Crystal; Space group; Case; Method; Remark; Result
WAs; I41md; -; PBEsol; -; "density of states within about 0.2 eV of the Fermi energy 0.639 states/eV per atom; mean Fermi velocity ⟨v_F⟩ 4.081 10⁵ m/s"
Au2Ag; Cmcm, #63; (001) plane strained biaxially by -0.5%; PBE; -; "density of states within about 0.2 eV of the Fermi energy 0.291 states/eV per atom; ΔE vs. the undeformed cell 0.294 meV per atom; mean in-plane normal stress in the tension-positive convention -0.577 GPa"
Mo2ReTaP4; Pmm2, #25; (001) plane strained biaxially by +2%; PBE; -; "density of states within about 0.2 eV of the Fermi energy 0.435 states/eV per atom; ΔE vs. the undeformed cell 14.56 meV per atom; mean in-plane normal stress in the tension-positive convention 7.658 GPa"
CSi7; R3, #146; (0001) plane strained biaxially by +1.6%; GFN1-xTB (tight binding); -; "density of states within about 0.2 eV of the Fermi energy 0.112 states/eV per atom; ΔE vs. the undeformed cell 4.255 meV per atom; mean in-plane normal stress in the tension-positive convention 2.484 GPa"
NiPtFeW; P4mm, #99; -; WC; -; "density of states within about 0.2 eV of the Fermi energy 0.820 states/eV per atom; mean Fermi velocity ⟨v_F⟩ 3.234 10⁵ m/s; spin polarisation near the Fermi level -36.36 %; largest on-site spin moment 2.847 μB"
κ-AlFe3C; -; -; PBE; -; "density of states within about 0.2 eV of the Fermi energy 0.899 states/eV per atom; spin polarisation near the Fermi level -62.33 %; largest on-site spin moment 1.111 μB; isotropically averaged Drude plasma energy 2.347 eV; orientationally averaged ρλ figure of merit 15.05 10⁻¹⁶ Ω m²"
VNbTiHfN4; P2/m, #10; at the lattice parameters of HfTiTaNbN4; r2SCAN; doubtful; "density of states within about 0.2 eV of the Fermi energy 0.309 states/eV per atom; spin polarisation near the Fermi level -19.56 %; largest on-site spin moment 1.957 μB"
InAu2; P6_3/mmc, #194; -; LAK; -; density of states within about 0.2 eV of the Fermi energy 0.242 states/eV per atom
SnVTe4; P2/m, #10; -; rVV10; not the ground state; "density of states within about 0.2 eV of the Fermi energy 0.791 states/eV per atom; spin polarisation near the Fermi level 30.03 %; largest on-site spin moment 1.117 μB"
InBSb2; P3m1, #156; -; PBEsol; -; "density of states within about 0.2 eV of the Fermi energy 0.247 states/eV per atom; mean Fermi velocity ⟨v_F⟩ 5.102 10⁵ m/s"
TaNbC2; P-6m2; -; LAK; -; "density of states within about 0.2 eV of the Fermi energy 0.413 states/eV per atom; mean Fermi velocity ⟨v_F⟩ 6.409 10⁵ m/s"
Ru4MoNb3; Pmmm, #47; at a pressure of 20 GPa; r2SCAN; -; density of states within about 0.2 eV of the Fermi energy 1.165 states/eV per atom
FePt2Ni; P-6m2; -; PBEsol; doubtful; density of states within about 0.2 eV of the Fermi energy 1.067 states/eV per atom
V2BiAuO6; Pmm2, #25; -; SCAN; -; "density of states within about 0.2 eV of the Fermi energy 0.326 states/eV per atom; spin polarisation near the Fermi level 61.45 %; largest on-site spin moment 0.802 μB"
CeCsO2; P4/mmm, #123; -; r2SCAN; doubtful: the run may have ended in a false, metastable or unconverged electronic or spin state; "density of states within about 0.2 eV of the Fermi energy 0.910 states/eV per atom; mean Fermi velocity ⟨v_F⟩ 1.492 10⁵ m/s; spin polarisation near the Fermi level 74.74 %; largest on-site spin moment 0.336 μB"
In3GaNSb3; Amm2; -; r2SCAN; -; density of states within about 0.2 eV of the Fermi energy 0.204 states/eV per atom